Simulation summary

crystal, symmetry, method, remark, result
NaTlIn2Br4, P2/m, r2SCAN+rVV10 shifted to the HSE06 gap, -, RI at 589 nm (24° from the c axis) 2.46; b-axis refractive index at 589 nm 2.46; index of refraction at 43° to the a-axis for a wavelength of 589 nm 2.48
C10H14Cl6N4Sn, P-1, r2SCAN+rVV10, -, ⟨V_Bader⟩(Sn) 12.5 Å3; ⟨V_Bader⟩(C) 9.9 Å3; ⟨V_Bader⟩(N) 14.4 Å3; ⟨V_Bader⟩(H) 4.9 Å3; ⟨V_Bader⟩(Cl) 31.7 Å3
Sr2Pt2Ga, C2/c, DFT-r2SCAN, "metallic, and in good metals electrons carry most of the heat", bulk-to-shear modulus ratio 2.20; speed of sound (longitudinal) 3.62 km s⁻¹; S-wave velocity VS 1.92 km s⁻¹; average acoustic velocity 2.15 km s⁻¹; Debye characteristic temperature 223 K; minimum lattice thermal conductivity 0.51 W m-1 K-1
Ac2Fe3CoSi4, P-4m2, DFT-r2SCAN, -, "3d-projected electron count per Co site in the occupied bands 7.9; cobalt 3d band centre (filled states only, Fermi level at zero) -2.15 eV; 3p-projected electron count per Si site in the occupied bands 3.0; silicon 3p band centre (filled states only, Fermi level at zero) -3.02 eV"